According to a mean-field microkinetic model on r²SCAN+rVV10//rev-vdW-DF2 (worse than guessing on published processes), Ir thermal ALD on Ir(211) with a CpIr(CO)2–O3–H2 pulse sequence (doses: 10 Pa for 2 s then 100 Pa for 10 s then 100 Pa for 10 s, with 5 s purges) (remark: this model missed its lab check; every site acts as a step edge in the model; the precursor already loosens a ligand as it lands; the model has no sink for the precursor's carbon, so any that stays limits growth; no growth of Ir; that may be false, as this functional puts deposition too far uphill; a gap in growth may be false, as a full layer can jam in the model) has a net Ir growth per cycle (100 °C) of 0.018 atoms/nm² and a net Ir growth per cycle (200 °C) of 0.069 atoms/nm².
According to PBEsol ΔSCF on r²SCAN+rVV10 geometries, a surface Si atom (bonded to H and 3 Si; 0.2 Å below the adsorbate-free surface's top heavy atom) beside reacted GeH4 (split into GeH3 (on Si) and H (on Si)) on bare Si(100), with buckled dimers (p(2×2)) (coverage 0.85 per nm²) (remark: its lab check passed, but had no case like this; other products may be lower) has a core-level Si 2p3/2 binding energy (from the vacuum level of the adsorbate-free surface, calibrated to one measured line) of 104.26 eV and a core-level Si 2p3/2 binding-energy shift (relative to the substrate's own line) of -0.08 eV.